SrSiP2 (I-42d, no. 122) by r2SCAN -> vibrational frequency with the highest IR intensity 489 cm^-1, integrated molar absorption coefficient of the strongest IR band 976 km/mol, combined IR intensity of all vibrational modes 2069 km/mol, highest LO frequency of the IR-active modes 525 cm^-1